ωB97M-V//r2SCAN+rVV10 predicts that the reaction O-H* + O-AlCl2* → (O)2AlCl* + HCl (later ligand exchange; following O-H* + AlCl3 → O-AlCl2* + HCl; the grafted Al is bonded to one O and one OH of the surface) on a-SiO₂ surface, OH coverage 4.1 nm⁻² (1.45 nm² cell) (remark: not checked against measurements; one patch of a glass that a learned potential made; other bonds change too) has a ΔE to the non-interacting products (reaction energy) of 1.80 eV, a reaction energy with products still adsorbed of 1.04 eV and a desorption energy of the gaseous product of 0.76 eV.
r2SCAN+rVV10//rev-vdW-DF2 gives the reaction Cu(dmap)2* + H* → Cu(dmap)* + Hdmap* on Al-terminated θ-CuAl2(001) (Hdmap: 1-dimethylamino-2-propanol, dmap: 1-dimethylamino-2-propoxide) (remark: this method puts whole depositions too far uphill) a surface reaction energy ΔE, each adsorbate in its own cell of -0.20 eV.
optB88-vdW//rev-vdW-DF2 predicts that the elementary step Co(PF₃)* → Co* + PF₃* on the Si-terminated CoSi₂(111) slab (remark: this method puts whole depositions too far uphill) has a surface reaction energy ΔE, each adsorbate in its own cell of 0.59 eV.
optB88-vdW//rev-vdW-DF2 gives the reaction SiCl2I* → SiClI* + Cl* on Si-terminated MnP-type RhSi(011) (axes b < a < c) (remark: not checked against measurements) a surface reaction energy ΔE, each adsorbate in its own cell of -0.61 eV.
rev-vdW-DF2 gives the surface reaction SiCl₃I(a) → SiCl₃(a) + I(a) on the Si termination of TiSi(210) (unit cell axes b < c < a) (remark: not checked against measurements) a surface reaction energy ΔE, each adsorbate in its own cell of -1.75 eV.
HSE06-D3(BJ)//r2SCAN+rVV10 predicts that the etch step (*N)2GeF2 + HF(g) + H2O(g) → (*N)GeF3···*NH + H2O(g) (HF adding across the Ge-N back bond, with H2O as the proton's relay; once the site has reacted with 1 HF; Ge in place of the reacting Si atom; the site also has a dative bond to *NH2) on β-Si₃N₄(0001) (NH₂: 6.0 nm⁻², NH: 6.0 nm⁻²) (1.50 nm² cell) (remark: not checked against measurements) has a ΔE_rxn with reactants and products at infinite separation of -0.41 eV, a reaction energy from separated reactants to separated products at the most favorable site found of -0.54 eV, a reaction energy ΔE_r (free reactants to adsorbed products, desorption excluded) of -0.97 eV and a desorption energy of the gas-phase product of 0.56 eV.
r2SCAN+rVV10 predicts that the etch step *MoCl4 + *Cl → MoCl5(g) (the Mo is an adatom, and takes Cl from the terrace) on Mo(110) with 3.6 Cl per nm² on its terrace (1.12 nm² cell) (remark: not checked against measurements; the open-shell product is less sure) has a ΔE_r for forming the separated products of 7.88 eV.
rev-vdW-DF2 gives the reaction CH3C(C)(CH2)NH2* → CH3C(CH2)NH2* + C* on Co(0001) (remark: not checked against measurements) a surface reaction energy ΔE, each adsorbate in its own cell of 0.03 eV.
r2SCAN+rVV10//rev-vdW-DF2 predicts that the dissociation step *SiCl(CH₃)₃ → *SiCl(CH₃)₂ + *CH₃ on the (0001) facet of Ru (remark: not checked against measurements) has a surface reaction energy ΔE, each adsorbate in its own cell of -1.21 eV.
RPBE//rev-vdW-DF2 predicts that the decomposition of surface-bound CH₂C(CH₂)NCHC to surface-bound CH₂C(CH₂)N and CHC on silicon-terminated NiSi₂(111) (remark: not checked against measurements) has a surface reaction energy ΔE, each adsorbate in its own cell of 0.34 eV.
rev-vdW-DF2 predicts that the reaction NH3* + O* → NH2* + OH* on Si-terminated C49-TiSi2(021) (axes a < c < b) (remark: not checked against measurements) has a surface reaction energy ΔE, each adsorbate in its own cell of -0.64 eV.
r2SCAN+rVV10//rev-vdW-DF2 predicts that the loss of one H atom from adsorbed COOH to the Al/Sc-terminated Al₃Sc(111) surface, leaving CO₂* and H* (remark: not checked against measurements) has a surface reaction energy ΔE, each adsorbate in its own cell of -0.85 eV.
optB88-vdW//rev-vdW-DF2 predicts that the conversion of adsorbed CHCHCHCHCHCHO and adsorbed oxygen into adsorbed CHCHCHCHCHCO and adsorbed OH on Rh(111) (remark: not checked against measurements) has a surface reaction energy ΔE, each adsorbate in its own cell of -0.01 eV.
optB88-vdW//rev-vdW-DF2 predicts that the reaction CH3CNCH3* → CH3NCCH2* + H* on Si-terminated IrSi(011) (axes b < a < c) (remark: not checked against measurements) has a surface reaction energy ΔE, each adsorbate in its own cell of 0.49 eV.
rev-vdW-DF2//r2SCAN+rVV10 gives the reaction [C2H3O2]* + MoO2Cl2 → Cl* + [C2H3O2]MoO2Cl* at a full inhibitor layer of acetic acid (bound by AcOH + OH* → C2H3O2* + H2O; 5.7 per nm²) on OH-covered wurtzite CoO(0001) (5.7 bridging OH/nm²) as a model for the native oxide on Co (1.40 nm² cell) (remark: not checked against measurements; in the adsorbed product the ligand only bridges to the surface; this method nearly closes the oxide's gap) a reaction energy before product desorption, relative to the separated reactants of -0.57 eV.
r2SCAN+rVV10//rev-vdW-DF2 predicts that loss of N(CH₃)₃ from surface-bound AlH₂(N(CH₃)₃), giving AlH₂* + N(CH₃)₃*, on Al/Rh-terminated RhAl(110) (remark: this method puts whole depositions too far uphill) has a surface reaction energy ΔE, each adsorbate in its own cell of 0.26 eV.